Simulation summary

orthorhombic Ruddlesden–Popper La$_4$Ni$_3$O$_{10}$ (Cmce) / B3LYP / formation energy per atom: -2.69 eV atom⁻¹